Computed values

Compound & Case & Theory & Remark & Result \\
\hline
the aqueous equilibrium [Pt(OH)5(H2O)]⁻ ⇌ [Pt(OH)6]²⁻ + H⁺ & - & PBE0-D3(BJ)/SMD//B3LYP-D4 with no outer waters and a literature proton hydration energy & the same calculation in ωB97M-V/SMD missed its lab check; the method's mean absolute error on like measurements is 4.1 log units & pKa (25 °C) 10.2 \\
H⁺ release from [Ru(C$_3$H$_4$N$_2$)(H$_2$O)$_5$]³⁺ to form [Ru(C$_3$H$_4$N$_2$)(OH)(H$_2$O)$_4$]²⁺ in aqueous solution & ligand, in any protonation state: imidazole & ωB97M-V/SMD//B3LYP-D4 with no outer waters and a literature proton hydration energy & this method missed its lab check; the method's mean absolute error on like measurements is 4.1 log units & pKa (25 °C) -6.6; standard reaction Gibbs energy at 25 °C -37.6 kJ/mol \\
the aqueous equilibrium [CeF(H2O)7]²⁺ ⇌ [CeF(OH)(H2O)5]⁺ + H2O + H⁺ & - & LC-ωPBE-D3(BJ)/SMD//B3LYP-D4 with no outer waters and a literature proton hydration energy & the same calculation in ωB97M-V/SMD missed its lab check; the method's mean absolute error on like measurements is 4.1 log units & pKa (25 °C) 12.8 \\
aqueous-phase conversion of [V(OH)$_2$(H$_2$O)$_4$]⁺ to [V(OH)$_3$(H$_2$O)$_3$] with release of H⁺ & - & ωB97M-V/SMD//B3LYP-D4 with 12 explicit outer waters & this method missed its lab check; the method's mean absolute error on like measurements is 1.6 log units & pKa (25 °C) 6.6; standard reaction Gibbs energy at 25 °C 37.7 kJ/mol \\
aqueous protolytic equilibrium [Co(HO$_2$)(H$_2$O)$_5$]²⁺ ⇄ [Co(O$_2$)(H$_2$O)$_5$]⁺ + H⁺ & ligand, in any protonation state: peroxide & ωB97M-V/SMD//B3LYP-D4 with 12 explicit outer waters & this method missed its lab check; the method's mean absolute error on like measurements is 1.6 log units; a ligand is largely a radical, so the oxidation state is only formal & pKa (25 °C) -1.0; standard reaction Gibbs energy at 25 °C -5.5 kJ/mol \\
the aqueous equilibrium [Ru(HO2)(OH)3(H2O)2] ⇌ [Ru(HO2)(OH)4(H2O)]⁻ + H⁺ & ligand, in any protonation state: peroxide & PBE0-D3(BJ)/SMD//B3LYP-D4 with 12 explicit outer waters & the same calculation in ωB97M-V/SMD missed its lab check; the method's mean absolute error on like measurements is 2.2 log units & pKa (25 °C) 4.9 \\
the aqueous equilibrium [SeO3(OH)]⁻ ⇌ [SeO4]²⁻ + H⁺ & - & ωB97M-V/SMD//B3LYP-D4 with 12 explicit outer waters & this method missed its lab check; the method's mean absolute error on like measurements is 1.6 log units & pKa (25 °C) 2.4; standard reaction Gibbs energy at 25 °C 13.9 kJ/mol \\
C$_3$H$_5$N$_2$⁺ = C$_3$H$_4$N$_2$ + H⁺ in aqueous solution & ligand, in any protonation state: pyrazole & PBE0-D3(BJ)/SMD//B3LYP-D4 with 12 explicit outer waters & the method's mean absolute error on like measurements is 1.6 log units; a structure keeps a stray imaginary mode & pKa (25 °C) 1.9 \\